First-principles data

harmonic transition-state theory on RPBE//rev-vdW-DF2 run on SiH3N(CH3)2* → SiH2N(CH3)2* + H* on Si-terminated C54-TiSi2(111) with preadsorbed CH3 at 8.8 nm⁻², supercell area of 1.36 nm² (remark: the barrier may be far too high, as the path may not begin at the reactant's lowest pose; the surface itself rearranges; the layer rearranges into a higher form than its reference, and a lower one may exist; may include a further rebuilding of the surface; may be too fast, as any rise to the separated fragments isn't counted) finished: log10(reaction probability per collision from the gas) at 300 °C, site blocking by the layer ignored = -25.4
harmonic transition-state theory on optB88-vdW//rev-vdW-DF2 run on CH3CH(CH3)OH* → CH3C(CH3)OH* + H* step on the (111) facet of Ir precovered with 1.9 hfac per nm², 1.61 nm² cell, hfac: hexafluoroacetylacetonate (remark: the same calculation in rev-vdW-DF2 missed its lab check on clean surfaces' barriers; the barrier may be too low, as DFT didn't follow the whole path; any barrier to entering the layer is left out; may be too fast, as any rise to the separated fragments isn't counted) finished: log10(reaction probability per collision from the gas) at 300 °C, site blocking by the layer ignored = 0.0
harmonic transition-state theory on rev-vdW-DF2 run on the reaction Mo((CH3)3CN)2(N(CH3)2)2* → Mo((CH3)3CN)2(CH3NCH2)(N(CH3)2)* + H* on Mo(321) precovered with 16.2 B per nm², 1.67 nm² cell (remark: this method missed its lab check on clean surfaces' barriers; the barrier may be far too high, as the path may not begin at the reactant's lowest pose; only an estimate, as no saddle converged; may be too fast, as any rise to the separated fragments isn't counted) finished: log10 of the reactive sticking probability at 300 °C = 0.0
harmonic transition-state theory on optB88-vdW//rev-vdW-DF2 run on Ru(acac)3* -> Ru(CH3C(O)CHC(CH2)O)(acac)2* + H* on Ru(0001), C2H5 precoverage 3.1 per nm², 1.59 nm² cell, acac: acetylacetonate (remark: the same calculation in rev-vdW-DF2 missed its lab check on clean surfaces' barriers; any barrier to entering the layer is left out; may be too fast, as any rise to the separated fragments isn't counted) finished: log10(reaction probability per collision from the gas) at 300 °C, site blocking by the layer ignored = 0.0
harmonic transition-state theory on RPBE//rev-vdW-DF2 run on the reaction SiH3N(CH3)2* → N(CH3)2* + SiH3* on Si-terminated MnP-type RhSi(011) (axes b < a < c) precovered with 7.6 Cl per nm², 1.58 nm² cell (remark: any barrier to entering the layer is left out; may be too fast, as any rise to the separated fragments isn't counted) finished: log10(reaction probability per collision from the gas) at 300 °C, site blocking by the layer ignored = -22.6
harmonic transition-state theory on rev-vdW-DF2 run on Cu(hfac)(cod)* → Cu(cyclo[CCH2CH2CHCHCH2CH2CH])(hfac)* + H* on Al-terminated θ-CuAl2(001) at 1.6 CH3CH(CH2)CH3 per nm² precoverage, 1.83 nm² cell, cod: 1,5-cyclooctadiene, hfac: hexafluoroacetylacetonate (remark: this method missed its lab check on clean surfaces' barriers; the layer has a lower arrangement that the search missed; the barrier may be too high, as the path starts above the reactants' lowest state; the barrier may be too low, as DFT didn't follow the whole path; may be too fast, as any rise to the separated fragments isn't counted) finished: log10(reaction probability per collision from the gas) at 300 °C, site blocking by the layer ignored = 0.0
harmonic transition-state theory on optB88-vdW//rev-vdW-DF2 run on reaction MoH2Cp2* → MoH2(cyclo[CCHCHCHCH])(Cp)* + H* on Si-terminated tetragonal MoSi2(112) precovered with 4.8 I per nm², supercell area of 1.65 nm² (remark: the same calculation in rev-vdW-DF2 missed its lab check on clean surfaces' barriers; the surface itself rearranges; the layer rearranges into a higher form than its reference, and a lower one may exist; any barrier to entering the layer is left out; may be too fast, as any rise to the separated fragments isn't counted) finished: log10(reaction probability per collision from the gas) at 300 °C, site blocking by the layer ignored = -5.8
harmonic transition-state theory on rev-vdW-DF2 run on the reaction Rh(acac)(cod)* → Rh(CH3C(O)CHC(CH2)O)(cod)* + H* on Rh(111) precovered with 5.7 CO per nm², 1.57 nm² cell, acac: acetylacetonate, cod: 1,5-cyclooctadiene (remark: this method missed its lab check on clean surfaces' barriers; any barrier to entering the layer is left out; may be too fast, as any rise to the separated fragments isn't counted) finished: log10(reaction probability per collision from the gas) at 300 °C, site blocking by the layer ignored = 0.0
harmonic transition-state theory on r2SCAN+rVV10//rev-vdW-DF2 run on cleavage of SiH2I2* into SiHI2* and H* on CsCl-structured RuSi(110) with Ru/Si termination and 12.3 preadsorbed O per nm², supercell area of 0.97 nm² (remark: the same calculation in rev-vdW-DF2 missed its lab check on clean surfaces' barriers; the layer has a lower arrangement that the search missed; the surface itself rearranges; counts from the reactant's rearranged layer; the search may have missed a lower arrangement of the layer; may include a further rebuilding of the surface) finished: log10(reaction probability per collision from the gas) at 300 °C, site blocking by the layer ignored = -7.9
harmonic transition-state theory on RPBE//rev-vdW-DF2 run on reaction AlI3* → AlI2* + I* on Al-terminated γ-TiAl(110) precovered with 17.5 F per nm², supercell area of 1.37 nm² (remark: the layer has a lower arrangement that the search missed; the surface itself rearranges; the layer rearranges into a lower form than its reference; the search may have missed a lower arrangement of the layer; may include a further rebuilding of the surface; the path may rise further; any barrier to entering the layer is left out; only an estimate, as no saddle converged; may be too fast, as any rise to the separated fragments isn't counted) finished: log10(reaction probability per collision from the gas) at 300 °C, site blocking by the layer ignored = -8.0
harmonic transition-state theory on rev-vdW-DF2 run on reaction Ni(CH2CHCH2)(Cp)* → Ni(CH2CHCH2)* + (Cp)* on Ni/Si-terminated NiSi(111) precovered with 7.8 Ni per nm², supercell area of 1.16 nm² (remark: this method missed its lab check on clean surfaces' barriers; only an estimate, as no saddle converged; may be too fast, as any rise to the separated fragments isn't counted) finished: log10 of the reactive sticking probability at 300 °C = 0.0
harmonic transition-state theory on optB88-vdW//rev-vdW-DF2 run on loss of CH3CH(CH2)CH3 from Al(CH3CH(CH2)CH3)2(EtCp)* to give Al(CH3CH(CH2)CH3)(EtCp)* and CH3CH(CH2)CH3* on the Al termination of NiAl(100) (remark: the same calculation in rev-vdW-DF2 missed its lab check on barriers; no saddle was found on the path) finished: log10 of the reactive sticking probability at 300 °C = 0.0
harmonic transition-state theory on RPBE//rev-vdW-DF2 run on elementary step AlI3* → AlI2* + I* on Al3Ti(110) (Al termination) with N(CH3)2 pre-adsorbed at 3.6 per nm², supercell area of 1.4 nm² (remark: the barrier may be too high, as the path starts above the reactants' lowest state; the saddle has no imaginary mode on a rigid slab; the layer rearranges into a higher form than its reference, and a lower one may exist; may be too fast, as any rise to the separated fragments isn't counted) finished: log10(reaction probability per collision from the gas) at 300 °C, site blocking by the layer ignored = -21.1
harmonic transition-state theory on optB88-vdW//rev-vdW-DF2 run on reaction Co(acac)3* → Co(CH3C(O)CHC(CH2)O)(acac)2* + H* on Si-terminated CoSi2(111) precovered with 5.4 Cl per nm², 1.49 nm² cell, acac: acetylacetonate (remark: the same calculation in rev-vdW-DF2 missed its lab check on clean surfaces' barriers; any barrier to entering the layer is left out; may be too fast, as any rise to the separated fragments isn't counted) finished: log10(reaction probability per collision from the gas) at 300 °C, site blocking by the layer ignored = -4.2
harmonic transition-state theory on r2SCAN+rVV10//rev-vdW-DF2 run on reaction SiH2Cl2* → SiH2Cl* + Cl* on Si-terminated PtSi(011) (axes b < a < c) precovered with 6.3 Cl per nm², supercell area of 1.58 nm² (remark: the same calculation in rev-vdW-DF2 missed its lab check on clean surfaces' barriers; the barrier may be too high, as the path starts above the reactants' lowest state; the surface itself rearranges; the layer rearranges into a higher form than its reference, and a lower one may exist) finished: log10(reaction probability per collision from the gas) at 300 °C, site blocking by the layer ignored = -22.5
harmonic transition-state theory on rev-vdW-DF2 run on the reaction SiH3N(CH3)2* → SiH2N(CH3)2* + H* on Co/Si-terminated CoSi(100) precovered with 0.6 iPr-dad per nm², 1.56 nm² cell, iPr-dad: 1,4-diisopropyl-1,4-diazabutadiene (remark: this method missed its lab check on clean surfaces' barriers; may be too fast, as any rise to the separated fragments isn't counted) finished: log10(reaction probability per collision from the gas) at 300 °C, site blocking by the layer ignored = 0.0